r²SCAN+rVV10 predicts that ZnAs(001) (Pbca)/KTbS₂(0001) (R3̄m) has a W_sep of 0.22 J/m^2, a shortest distance across the interface of 3.35 Å and an interface dipole (ID) of 1.69 eV.
r²SCAN+rVV10 gives F-43m AlAs(110) on Pm-3m K3OI(100) a W_sep of 1.08 J/m^2, a shortest distance across the interface of 1.69 Å and an interface dipole (ID) of 2.13 eV.
r²SCAN+rVV10 with HSE06 band edges predicts that I-4 Cu2ZnSnS4(100) on Pnma NaMgF3(010) has a VBO (Cu₂ZnSnS₄ relative to NaMgF₃) of 4.03 eV and a CBO (Cu₂ZnSnS₄ relative to NaMgF₃) of -4.25 eV.
r²SCAN+rVV10 with HSE06 band edges predicts that Fm-3m Au(100) on P4/nmm NdSF(001) (remark: this method failed a lab check: a barrier's change between two metals on one substrate; 4f levels left out) has an electron barrier height of 0.06 eV and a hole barrier height of 1.99 eV.